First-principles data

Formula, Symmetry, Case, Theory, Remark, Fermi contact hyperfine constant of ⁷⁵As [MHz], ⁷⁵As anisotropic HFCC (A∥ − A_iso)/2 [MHz]
zinc-blende GaAs, F-43m, "As on Ga's site next to O on As's site, charge 0, spin 1/2, about C3v symmetry, nucleus: As with 4 Ga at 2.45 to 2.48 Å, 8.31 Å from the atom with the most spin, mean of 6 alike", r2SCAN on HSE06 geometries, this charge is never the stable one; the cell is far too small for this state; the isotropic part lacks core polarization; in a test radical the isotropic part was over 25% off the all-electron value, 60.2, 2.57